DFT results

We ran DD-PBE0 on HSE06 geometries on a Be–As defect pair (BeC–AsC) in cubic diamond (carbon) (charge 0, spin 1/2, about C3v symmetry, nucleus: C with 4 C at 1.53 to 1.54 Å, 4.91 Å from the atom with the most spin, mean of 3 alike) and found that its A<sub>iso</sub>(¹³C) is 13.7 MHz, its dipolar part of the ¹³C hyperfine interaction, (A∥ − A<sub>iso</sub>)/2 is 2.19 MHz and its net spin within the atom's Voronoi cell is 0.016 electrons.
When a Cu-on-Si substitution (CuSi) in 3C-silicon carbide (3C polytype, charge -2, spin 1/2, about C1 symmetry, nucleus: C with 3 Si at 1.80 to 1.83 Å and 1 Cu at 2.03 Å, 2.03 Å from the atom with the most spin) is calculated with HSE06, the A<sub>iso</sub>(¹³C) is 17.2 MHz, the dipolar part of the ¹³C hyperfine interaction, (A∥ − A<sub>iso</sub>)/2 is 7.80 MHz, the net spin within the atom's Voronoi cell is 0.075 electrons, the PAW-sphere s spin population of the atom is 0.004 electrons and the net p-electron spin within the atom's projector augmented-wave sphere is 0.040 electrons.